DFT results

| crystal | space group | functional | result |
|---|---|---|---|
| CuAl4 | I4/m | r2SCAN meta-GGA | unscreened plasma energy of free electrons 9.98 eV; least unscreened plasma energy over polarisations 9.63 eV; lowest plasmon 16.05 eV; plasmonic quality −ε1/ε2 at 633 nm 0.90; sunlight absorbed by an opaque piece 15 %; daylight through a 10 nm film 12 % |
| Ba3Ge2Sb2 | No. 71 | r2SCAN+rVV10 | interband ε2 (3 eV) 11; interband ε2 (5 eV) 7.1 |
| Cs8Ni3O8 | No. 12 | r2SCAN+U+rVV10 shifted to the HSE06 gap | refractive index at long wavelengths 1.81; electronic permittivity 3.29; refractive index at 589 nm 1.89; birefringence at long wavelengths 0.224; birefringence at 589 nm 0.305; onset of direct absorption at 1 per μm 2.67 eV |
| Ca2TiMoO6 | P21/c | HSE06 hybrid DFT | theoretical least direct gap 1.31 eV |
| Ba2Pt6GaSi | No. 166 | r2SCAN meta-GGA | energy of formation -0.86 eV/atom |
| Tl2PbGeBr6 | No. 14 | r2SCAN+rVV10 | theoretical least direct gap with spin-orbit coupling 1.41 eV |
| PrNdNb2O8 | No. 82 | r2SCAN meta-GGA | hole mass (in the ab plane) 2.3 m_e; hole mass (along c) 12 m_e |
| Sc2Au8Zn | No. 71 | r2SCAN meta-GGA | states at Fermi level with spin-orbit coupling 0.35 per eV per atom |